Simulation summary

1. NbSi₂ thermal ALD with alternating NbF₅ and SiH₃CH₃ pulses, NbF₅ first, on Si-terminated NbSi₂(101̄2), doses: 10 Pa for 2 s then 100 Pa for 10 s, with 5 s purges: a mean-field microkinetic model on r2SCAN+rVV10//rev-vdW-DF2 (worse than guessing on published processes) (remark: this model missed its lab check; saturation is unsure, as dense layers rebuild the surface; self-limited growth, off the film's composition, with solid C favoured) net Nb gain per ALD cycle at a substrate temperature of 400 °C 4.7 atoms/nm², net Si gain per ALD cycle at a substrate temperature of 400 °C 4.4 atoms/nm²